First-principles data

crystal  system  theory  remark  mean travel of the anions relative to the cations [Å]  effective charge of an anion over its travel [e]
Zn-doped polar orthorhombic Hf$_{0.5}$Zr$_{0.5}$O$_{2}$ (Pca2₁) with Zn on 3.12% of cation sites and charge-compensating vacancies on 1.56% of O sites  (111) film at -2% biaxial strain, one quasi-random Zr16Hf15ZnO63 cell, uniform polarization reversal with the polar and spacer layers swapping roles  r2SCAN+rVV10  -  0.571  -1.96
S-for-anion substituted Pca21 ZrO$_{2}$, 3.12% of the anion sites  stress-free, Zr32O62S2 cell, uniform polarization reversal through the tetragonal structure  r2SCAN+rVV10  the tetragonal structure is distorted  0.662  -1.96
ZnO (wurtzite), Be content 8.33% of cation sites  (0001) film at +1% biaxial strain, one quasi-random Zn44Be4O48 cell, uniform polarization reversal through the layered hexagonal structure  r2SCAN+rVV10  -  1.170  -2.02
Be-doped polar orthorhombic ZrO$_{2}$ (Pca2₁) with Be on 3.12% of cation sites and charge-compensating vacancies on 1.56% of O sites  (111) film at 0% biaxial strain, one quasi-random Zr31BeO63 cell, uniform polarization reversal through the tetragonal structure  r2SCAN+rVV10  -  0.536  -1.97
Y-doped polar orthorhombic HfO$_{2}$ (Pca2₁) with Y on 12.5% of cation sites and charge-compensating vacancies on 3.12% of O sites  (001) film at +2% biaxial strain, one quasi-random Hf28Y4O62 cell, uniform polarization reversal with oxygen crossing the cation planes, through Pbcm  r2SCAN+rVV10  -  0.768  -2.06
Ce-substituted Pca2₁ ZrO$_{2}$, 12.5% of cation sites  (111) film at +2% biaxial strain, one quasi-random Zr28Ce4O64 cell, uniform polarization reversal with oxygen crossing the cation planes, through Pbcm  r2SCAN+rVV10  -  0.821  -2.03
wurtzite AlN alloyed with Mg and Ge at 16.7% and 16.7% of the cation sites, respectively  stress-free, one quasi-random Al32Mg8Ge8N48 cell, uniform polarization reversal through the layered hexagonal structure  r2SCAN+rVV10  -  1.199  -2.99
Si-substituted Pca2₁ Hf$_{0.25}$Zr$_{0.75}$O$_{2}$, 6.25% of cation sites  stress-free, one quasi-random Zr23Hf7Si2O64 cell, uniform polarization reversal with oxygen crossing the cation planes, through Pbcm  r2SCAN+rVV10  a more distorted form of the stress-free polar phase is lower  0.845  -2.03
wurtzite GaN alloyed with Li and Ti at 12.5% and 25% of the cation sites, respectively  stress-free, one quasi-random Ga30Ti12Li6N48 cell, uniform polarization reversal through the layered hexagonal structure  r2SCAN+rVV10  -  1.159  -3.03